Simulation summary

crystal	system	functional	electronic density of states near the Fermi level (within about 0.4 eV) [states/eV per atom]
A15 IrCr3	point defect Mg(Ir), with 25% magnesium	HSE06	0.654